H-covered GaN(0001), reaction GaCl(g) + H* → GaHCl* (insertion in a surface bond) at a surface Ga atom, H on three top atoms in four, 1.05 nm² cell
functional: r2SCAN+rVV10
d(Ga–Ga) at the TS (bond formed): 2.86 Å
R(Ga-H) in the transition-state geometry, new bond: 1.56 Å
R(Ga-H) in the transition-state geometry, bond broken: 3.35 Å
ν_i(TS), lower bound: 129 cm-1